## film of tetragonal MgF2(101) on tetragonal GeO2(100)
r²SCAN+rVV10 results
ideal work of separation (W_sep): 1.86 J/m2
shortest interfacial contact distance: 1.99 Å
interface dipole potential: -1.72 eV

## ScNiGa2 contact on Si(001)
r²SCAN with HSE06 band edges results
remark: this method failed its lab check
barrier height ΦBn: 0.22 eV
barrier height ΦBp: 0.89 eV

## AgMg(110)/PdSi(011)
r²SCAN+rVV10 results
separation work: 2.15 J/m2
adhesion work (no more than twice the surface energy of the metal): 2.15 J/m2
contact angle (CA): 14 degrees
interlayer distance at the interface: 1.93 Å

## ML ZrS2/Ta(100)
r²SCAN+rVV10 results
remark: the sheet didn't stay whole
unrelaxed work of separation W_sep: 3.183 J/m2
equilibrium interlayer distance deq: 1.748 Å
WF of the contact: 3.970 eV
ΔE_vac on adding the sheet: 1.247 eV

## LuSi contact on Si(111), with N segregation
r²SCAN results
interfacial energy γ: 0.34 J/m2

## rhombohedral PtTe(0001)/cubic BAs(111)B contact
r²SCAN+rVV10 with HSE06 band edges results
remark: this method failed a lab check: a barrier's change between two metals on one substrate
barrier height ΦBn: 1.27 eV
barrier height ΦBp: 0.48 eV

## TiSi2(001) (Cmcm)/tetragonal CdSiAs2(110) contact
r²SCAN+rVV10 with HSE06 band edges results
remark: this method failed a lab check: a barrier's change between two metals on one substrate
barrier height ΦBn: 0.53 eV
barrier height ΦBp: 0.92 eV

## β-AlIn0.25Ga0.75O3/β-Ga2O3 (substrate: β-Ga2O3(010))
a dielectric-dependent hybrid+SOC results
conduction band offset Ec(β-Ga2O3) − Ec(β-AlIn0.25Ga0.75O3): -0.623 eV
calculated energy gap of β-AlIn0.25Ga0.75O3: 5.733 eV
calculated energy gap of β-Ga2O3: 5.041 eV

## ZrRu contact on Si(110)
r²SCAN results
interfacial energy γ: 0.50 J/m2

## amorphous Al0.7Ti0.3O1.65 on AlGaAs2
dielectric-dependent PBE0 results
remark: a learned potential made the glass; this method failed its lab check
calculated gate dielectric bandgap: 6.061 eV

## hexagonal Sc5Si3(10-10)/hexagonal Si3N4(10-10) contact
r²SCAN+rVV10 with HSE06 band edges results
remark: this method failed a lab check: a barrier's change between two metals on one substrate
barrier height ΦBn: 3.05 eV
barrier height ΦBp: 2.74 eV

## amorphous SiO2/largely crystalline HfO2 with a mixed oxide layer of 75% Pr and 25% Zr
r²SCAN results
remark: a learned potential made the glass
threshold voltage shift ΔVth: -0.411 V
Δt (thickness added to the stack): 2.804 Å
E_form per cation w.r.t. crystalline oxide: -0.261 eV